formula, space group, system, theory, remark, summed spin population Σρ(Cl) [electrons], summed spin population Σρ(Se) [electrons], summed spin population Σρ(Si) [electrons]
diamond cubic Si, Fd-3m, "Se on Si's site next to interstitial Cl, charge 0, spin 1/2, about Cs symmetry", r²SCAN on HSE06 geometries, probably depends on the cell's size; sensitive to the k-mesh, 0.02, 0.03, 0.95